{"formula": "lutetium-doped wurtzite GaN (8.33% of cation sites)", "case": "(0001) film at +1% biaxial strain, one quasi-random Ga44Lu4N48 cell", "xc": "r²SCAN+rVV10", "effective coordination number of Ga": 4.0, "mean bond length of Ga [Å]": 1.960, "effective coordination number of Lu": 4.0, "mean bond length of Lu [Å]": 2.156, "effective coordination number of N": 3.9, "mean bond length of N [Å]": 1.969}
{"formula": "the second transition state in the aqueous cleavage of the Ga-P bond of Ga(OH)2(H2O)-PH2 (a cluster model of GaP) by water (helped by NH3)", "case": "3 further explicit waters, etchant at 1 mol/L, hydrolysis; at this point: Ga-P breaks and H transfer", "xc": "ωB97M-V/SMD//B3LYP-D4", "Ga-P Wiberg bond order (bond to the leaving group)": 0.26, "intrinsic atomic orbital charge on the central Ga [e]": 1.26, "intrinsic atomic orbital charge on the leaving P [e]": 0.15}
{"formula": "CH2CHCH2 adsorbed on Co/Si-terminated CoSi2(110)", "case": "1.21 nm² cell", "xc": "rev-vdW-DF2", "remark": "the surface itself rearranges; a forced packing, past saturation", "work function (8.2 per nm²) [eV]": 4.06, "mean Bader charge per adsorbate (8.2 per nm²) [e]": -0.77}
{"formula": "reaction CuI* + Si* → Cu* + SiI* on Cu(111)", "xc": "rev-vdW-DF2", "remark": "this method missed its lab check; only an estimate, as no saddle converged; the top lies below the separated reactants or products", "activation barrier from the separately adsorbed reactants [eV]": 0.17}
{"formula": "adsorbate-free W(110)", "case": "surface W atom (bonded to 2 H and 10 W, and to S of the adsorbate; 0.1 Å above the adsorbate-free surface's top heavy atom) beside reacted H2S (split into S (on W) and 2 × H (on W)), coverage 0.88 per nm²", "xc": "r²SCAN on r²SCAN+rVV10 geometries", "remark": "other products may be lower", "Bader charge of W (ground state) [e]": 0.45, "Bader charge of W (with the core hole, counting its charge) [e]": -0.12}
{"formula": "amorphous In-Zn oxide (In:Zn = 1:3)", "case": "O atom (bonded to 3 Zn; 3.32 Å from the defect) at interstitial H (charge -1; as H on metal; nearest metals Zn at 1.7 Å, Zn at 1.7 Å, Zn at 2.6 Å, Zn at 2.6 Å and Zn at 2.7 Å)", "xc": "r²SCAN", "remark": "not checked against measurements; a learned potential made the glass; usually not the lowest form at this charge; without the cell's charged background, about 0.2 eV higher per unit of positive charge; with the core hole its sign may differ", "initial-state O 1s binding-energy shift (relative to its element's mean in the defect-free film) [eV]": -0.68, "initial-state O 1s binding-energy shift (relative to the same atom without the defect) [eV]": -0.05}
{"formula": "low-density a-InGaZnO4 (ρ = 5.24 g/cm³)", "case": "O atom (bonded to 2 In and 2 Zn; 3.43 Å from the defect) at interstitial H (charge +1; as a hydroxyl; nearest metals Zn at 2.5 Å, Zn at 2.6 Å, Zn at 2.6 Å, In at 2.7 Å and In at 3.2 Å)", "xc": "LAK on r²SCAN geometries", "remark": "such values missed their lab check; a learned potential made the glass; includes a lasting rearrangement of the glass", "quadrupole coupling C_Q of ¹⁷O [MHz]": 1.19}
{"formula": "quartz (SiO2)", "sg": "P3221", "case": "Vac_Si-Zr_Si associate, charge -1, spin 1/2, about C1 symmetry, nucleus: Si with 4 O at 1.59 to 1.71 Å, 2.43 Å from the atom with the most spin", "xc": "PBEsol on HSE06 geometries", "remark": "the isotropic part lacks core polarization", "isotropic ²⁹Si hyperfine coupling a [MHz]": 10.4, "axial ²⁹Si hyperfine coupling b (A∥ = a + 2b) [MHz]": -0.53}